Crystal & Method & hop reaction energy (E$_{FS}$ − E$_{IS}$) [eV] & Hopping barrier [eV] \\
\hline
O hopping along O-Si⁴⁺-O in amorphous SiO2, model G (around 75: Si-O-Si 133° and 170°) & PET-MAD (a learned potential) & -0.301 & 1.85 \\
Ge hopping along Si⁰-Si²⁺-O at a rough Si(001)/SiO2 interface (entry 26: Si-Si 2.38 Å, Si-O-Si 142°) & PET-MAD (a learned potential) & -1.59 & 0.268 \\
C hopping along C(for Si²⁺)-C(for O)-C(for Si³⁺) at a Si(111)/SiO2 interface, model A (across 38: Si-O-Si 154°) & PET-MAD (a learned potential) & 0.000 & 3.71 \\
B migration in the +1 charge state along the O–Si⁴⁺–O path at a thick, rough Si(001)/SiO$_2$ interface (model C, around site 32, Si–O–Si angles 147° and 149°) & PET-MAD (a learned potential) & -1.14 & 1.24 \\